DFT results

1. bare α-Al2O3(0001), surface Al atom (bonded to 3 O, and to C of the adsorbate; 0.6 Å above the adsorbate-free surface's top heavy atom; one of 2 alike) beside reacted AlMe3 (split into CH3Al (on O) and 2 × CH3 (on Al)), coverage 0.73 per nm²: PBEsol ΔSCF on r²SCAN+rVV10 geometries (remark: its lab check passed, but had no case like this; its calibration, in a metal, may not carry over; other products may be lower) Al 2p3/2 core ionization energy (relative to the vacuum level of the surface with no adsorbate, calibrated using one experimental peak) 77.51 eV